Calculated properties

WMoS2Se2 in #6 by DFT-LDA (remark: doubtful: it includes the strain energy of another functional's geometry) → formation energy -0.9 eV per atom